Computed values

Cd₃SSeTe [Imm2], (100) slab, 4.4 Å thick film; MACE-MPA-0 (machine-learned potential); surface formation energy: 0.19 J/m^2